r2SCAN ΔSCF on r2SCAN+rVV10 geometries predicts that a surface Ru atom (bonded to 9 Ru, and to Cl and W of the adsorbate; 0.1 Å above the adsorbate-free surface's top heavy atom; one of 2 alike) beside intact adsorbed WCl5 on adsorbate-free Ru (0001) facet (adsorbate coverage of 0.99 per nm²) (remark: its lab check passed, but had no case like this; at best metastable, as a reacted form is lower) has a Ru 3d5/2 core-level binding energy relative to EF (calibrated against one experimental peak) of 279.77 eV, a Ru 3d5/2 relative binding energy (substrate line set to zero) of -0.22 eV, an initial-state component of the Ru 3d5/2 binding energy shift with respect to the substrate line of -0.19 eV and a core-hole screening contribution to the Ru 3d5/2 BE shift relative to the substrate signal of -0.03 eV.
r2SCAN meta-GGA predicts that an In atom (with a share of the trapped electrons; neighbours O at 2.15, 2.29, 2.31 and 2.54 Å; nearest metal In at 2.86 Å; 3.44 Å from the defect) at interstitial H (charge -1; as a hydroxyl; nearest metals In at 2.6 Å, Zn at 2.6 Å, Ga at 3.0 Å, Ga at 3.0 Å and Ga at 3.1 Å) in amorphous InGaZnO4 of low density (5.24 g/cm³) (remark: a learned potential made the glass; metals trap two of the electrons, and in HSE06 such forms are almost never as stable as charge +1) has a s-electron gain inside the atomic sphere vs. the same atom with no defect of 0.23.
r2SCAN+rVV10 gives a free-standing (001) film of 6 cation layers cut from θ (C2/m) Al2O3 (indexed on a 11.8 × 2.9 × 5.6 Å cell, bare) (remark: not checked against measurements) an energy of the crystal that it was cut from relative to the bulk α (corundum, R-3c) phase of 76.9 meV per cation.
LAK + defect scattering theory gives a B interstitial in silver (space group No. 225) a specific residual resistivity (dilute limit) of 7.27 μΩ cm per at.%.
DD-PBE0 on HSE06 geometries predicts that In-site Ni in cubic indium(III) oxide (charge 0, spin 1/2, on the In site with 6 O at a mean 2.18 Å, about Ci symmetry, nucleus: Ni with 6 O at 1.96 to 2.18 Å, part of the defect and with the most spin) (remark: transition-metal guests' couplings missed their lab check; the orbital term is left out, and may be large) has a ⁶¹Ni anisotropic hyperfine interaction constant b (A∥ = a + 2b) of -65.7 MHz.
r2SCAN meta-GGA gives an O vacancy holding one H (charge 0; as H on metal; the missing O was bonded to 5 Zn; nearest metals Zn at 2.0 Å, Zn at 2.2 Å, Zn at 2.2 Å, Zn at 2.4 Å and Zn at 2.4 Å) in a-Ga-Zn-O (cation ratio Ga:Zn = 1:5) (remark: not checked against measurements; a learned potential made the glass; it may ionize in a larger cell; this form is never the stable one in HSE06) an In, Ga and H hyperfine-induced ESR width (SD of the full spectrum about its centre) of 6.7 mT, a square root of the second central moment of the full EPR spectrum due to In, Ga and H hyperfine interactions without the nucleus contributing most of 2.0 mT and a spin participation ratio (as a fraction of a cell of about 150 atoms) of 0.065.
ωB97M-V//ωB97X-D3(BJ) predicts that O-atom loss on electron ionization of gaseous PbOCl (products: PbCl⁺ + O + 2 e⁻) (remark: not checked against measurements) has a thermodynamic energy threshold E_thr at 0 K of 10.06 eV.
rev-vdW-DF2 gives adsorbed acacH on Mo(111) (Hacac: acetylacetone (enol)) (remark: this method missed its lab check on binding energies) a harmonic-oscillator adsorption free energy at 10 Pa, 200 °C of -1.06 eV, a harmonic-oscillator adsorption free energy at 10 Pa, 300 °C of -0.76 eV and a harmonic-oscillator adsorption free energy at 10 Pa, 400 °C of -0.45 eV.
r2SCAN with HSE06 band edges gives Ga-site Re in gallium nitride a ZPL energy for hole capture by the +1 charge state of 2.11 eV, a lattice reorganization energy λ (h⁺ capture, initial q = +1) of 0.53 eV, an average phonon energy ⟨ħω⟩ for hole trapping at a defect of charge +1 of 74 meV, a lower limit of the Huang-Rhys parameter for hole capture at q = +1 of 7.1, a classical energy barrier for hole capture by multiphonon emission at charge +1 of 1.19 eV and an emission bandwidth at 300 K for hole capture by a center of charge +1 of 0.49 eV.
r2SCAN meta-GGA gives an In atom (bonded to 5 O; 2.78 Å from the defect) at interstitial H (charge -1; as a hydroxyl; nearest metals In at 2.6 Å, In at 2.6 Å, In at 2.8 Å, Zn at 3.1 Å and In at 3.2 Å) in a-In–Ga–Zn–O with cation ratio In:Ga:Zn = 2:2:1 (remark: such values missed their lab check, which had only other elements; a learned potential made the glass; metals trap two of the electrons, and in HSE06 such forms are almost never as stable as charge +1; includes a lasting rearrangement of the glass) a C_Q(¹¹⁵In) of 71 MHz and a quadrupolar asymmetry parameter ηQ of 0.84.
transition-state theory on rev-vdW-DF2//r2SCAN+rVV10 predicts that the reaction MoCl4* + H2 → MoHCl3* + HCl on β-Si3N4(0001) with 6.0 OH and 6.0 NH per nm², carrying the product of O-H* + MoCl5 → O-MoCl4* + HCl (surface cell area 1.50 nm², p = 10 Pa) (remark: not checked against measurements; the precursor's own reaction is doubtful; the slab has a lower form) has a common logarithm of the net per-site reaction rate in s⁻¹ at 150 °C, competition from other reactions ignored of -10.3, a common logarithm of the net per-site reaction rate in s⁻¹ at 250 °C, competition from other reactions ignored of -7.9, a common logarithm of the net per-site reaction rate in s⁻¹ at 350 °C, competition from other reactions ignored of -6.3 and a common logarithm of the net per-site reaction rate in s⁻¹ at 450 °C, competition from other reactions ignored of -5.2.
LC-ωPBE-D3(BJ)/SMD//B3LYP-D4 predicts that Si–Si cleavage through HF-assisted water attack on Si(SiH3)2(OH)-SiH3 (a molecular model of silicon) in aqueous solution (3 additional explicit H₂O, etchant at 1 mol L⁻¹, associative reaction path) (remark: this method missed its lab check) has a ΔG‡ at 25 °C (maximum rise in G from the reactants or any prior minimum) of 140.8 kJ mol⁻¹ and a log10 of the per-bond transition state theory rate in s⁻¹ at 25 °C in 1 M etchant of -11.9.
RPBE//rev-vdW-DF2 gives the surface reaction cyclo[CH2CH2CH2CH2CH2CH2CH2CH2](ads) → cyclo[CH2CH2CH2CH2CH2CH2CH2CH](ads) + H(ads) on Cu(111) an ETS relative to the gas-phase reactant of 2.25 eV.
ωB97M-V/SMD//B3LYP-D4 gives the second transition state for Si-N bond cleavage in the silicon nitride cluster model Si(OH)F2-NHSiH3 by HF in water (3 further explicit waters, etchant at 1 mol/L, associative path; at this point: H transfer) a Si-N WBO (bond to leaving group) of 0.62, a partial charge on the central Si from IAO population analysis of 1.98 e and a leaving N atom charge (IAO) of -1.08 e.
ωB97M-V//ωB97X-D3(BJ) predicts that the gas-phase dissociative ionization e⁻ + MoCl(NMe2) → Mo(NMe2)⁺ + Cl + 2 e⁻ (remark: not checked against measurements) has a thermodynamic energy threshold E_thr at 0 K of 10.73 eV.
r2SCAN + Boltzmann transport with a constant mean free path predicts that HgLaPd (space group No. 189) (DFT-r2SCAN optimised crystal structure) (remark: this method missed its lab check; the bands' parts of the mean Hall coefficient nearly cancel, so unequal scattering could change even its sign) has an ordinary RH at 295 K (H ∥ a, low-field limit, negative if electron-like) of -0.574 ×10⁻¹⁰ m³/C, an ordinary part of the weak-field Hall coefficient at 295 K for H//c (RH < 0 if electron-like) of -0.980 ×10⁻¹⁰ m³/C and a direction-averaged ordinary low-field Hall coefficient RH at 295 K (negative for electrons) of -0.709 ×10⁻¹⁰ m³/C.